Simulation summary

formula & space group & system & method & remark & result \\
\hline
Al2GaB2As5 & R3m & (11-20) facet, film 3.8 angstroms in thickness & HSE06 hybrid DFT & - & ionization potential 5.86 eV \\
TiHfS2Se2 & P2/m & isolated sheet, 1-layer-thick film & r2SCAN+D3(BJ) & - & calculated band gap 0.21 eV \\
WIr3Co2 intermetallic & - & (110)-oriented film, thickness ≈ 8 Å, indices referred to the ordered cell, Ni substituted for the outermost Co & HISS & doubtful: the run may have ended in a false, metastable or unconverged electronic or spin state & density of states within about 0.2 eV of the Fermi level 0.339 states/eV per atom; spin polarisation near the Fermi level 8.92 %; largest spin moment on one atom 2.283 μB \\
Sc2Y2Ge2N & I4/mmm & neutral Y-on-Sc antisite, 35-atom supercell, referenced to the pure elements & HSE06 hybrid DFT & doubtful: it includes the strain energy of another functional's geometry & formation energy 0.85 eV \\